Simulation summary

| formula | system | method | remark | intrinsic activation energy of the surface step, from the adsorbed reactant [eV] |
|---|---|---|---|---|
| the reaction RhCl(CO)2* → RhCl(CO)* + CO* on Rh(211) precovered with 7.5 O per nm² | 1.07 nm² cell | r²SCAN+rVV10//rev-vdW-DF2 | the same calculation in rev-vdW-DF2 missed its lab check on clean surfaces' barriers; the layer rearranges into a higher form than its reference, and a lower one may exist; the barrier may be too high, as the path starts above the reactants' lowest state; the slab's lower magnetic state isn't used | 0.41 |
| NH2NH(ads) → NHNH(ads) + H(ads) on the Ir(100) surface | - | optB88-vdW//rev-vdW-DF2 | the same calculation in rev-vdW-DF2 missed its lab check | 0.76 |